First-principles data

Calculations on the (10-10) surface of RuAl6Si2 [P-62m] (11.7 Å film) with DFT (PBEsol) (remark: doubtful) yield an electron work function of 3.82 eV.
With DFT (PBEsol), we obtain for the (112̄0) face of rhombohedral NiPd₂Co₂ [R3m, no. 160] (3.9 Å film) a specific surface energy of 2.22 J/m².
Calculations on the point defect Sb_Ru in cubic AlRu₂Nb [Fm3̄m, no. 225] (25% Sb) with DFT-LDA yield a density of states N(E) averaged over approximately E_F ± 0.4 eV of 0.499 states/eV per atom.
With DFT-LDA, we obtain for trigonal CuAu₂Sc₃ [P3̄m1, no. 164] (remark: doubtful: it includes the strain energy of another functional's geometry) a heat of formation of -0.67 eV per atom.
Calculations on tetragonal CoTaZrSi₂ [I4̄m2, no. 119] with DFT (PBEsol) yield a heat of formation of -0.49 eV per atom.
With DFT (PBEsol), we obtain for a neutral Ba vacancy (site 1 of 3) in Ba3MgTaNbO9 [P3m1] (30-atom cell, from the pure elements) an E_form of 9.33 eV.
Calculations on hexagonal GaInSc₄N₂ [P6̄m2, no. 187] with DFT (PBEsol) yield a mean atomic volume of 16.1 Å^3/atom.
With DFT (r2SCAN), we obtain for orthorhombic Pt₂FeV [Pmmn, no. 59] (remark: doubtful) a magnetic moment per atom of 0.39 Bohr magnetons per atom.
With hybrid DFT (HSE06), we obtain for the (010) face of monoclinic TaTi₂Zr₃N₆ [C2/m, no. 12] (14.0 Å film) a computed energy band gap of 0.00 eV.
Calculations on trigonal Sn₃VSe₈ [P3̄m1, no. 164] with r²SCAN+D3(BJ) yield a density of 5.851 g/cm³, a ⟨d_NN⟩ of 2.617 Å, a unit cell dimension a of 7.609 Å, a length of lattice vector c of 5.880 Å, a mean bond length at the Sn site for 6-fold coordination of 2.706 Å and a mean bond length at the V site for 6-fold coordination of 2.556 Å.
With hybrid DFT (HSE06), we obtain for PtPd4InGe [P4/mmm] a density of states N(E) averaged over approximately E_F ± 0.4 eV of 0.277 states/eV per atom.
Calculations on the neutral point defect Hᵢ in tetragonal InSc₂YN [P4/mmm, no. 123] (30-atom cell, from the pure elements) with DFT (r2SCAN) yield an E_form of 0.11 eV.